DFT results

| formula | symmetry | system | method | result | experimental value |
|---|---|---|---|---|---|
| (10-11)-oriented Ta2Nb5Co6 surface | R-3m | 8.4 Å thick film | PBEsol | surface formation energy 3.16 J m-2 | - |
| (100)-oriented CdTe surface | Pnma | 14.1 Å thick film | PBEsol | calculated min. direct gap 0.669 eV | bulk CdTe (zinc blende, F-43m): band gap 1.5 eV |